Formula  System  Method  Remark  Length of the shortest tin–oxygen bond [angstrom]  Length of the longest tin–oxygen bond [angstrom]  Sn(surface)-O(adsorbate) bond distance [angstrom]
hydroxylated rutile SnO2(110) with 4.7 terminal and 4.7 bridging OH per nm²  surface Sn atom (bonded to 5 O, and to O of the adsorbate; 2.0 Å below the adsorbate-free surface's top heavy atom) beside the adsorbed product of the step OH* + CF3COOH → O2CCF3* + H2O, coverage = 0.78/nm2  r2SCAN+rVV10  the product may have lower forms  2.05  2.07  2.08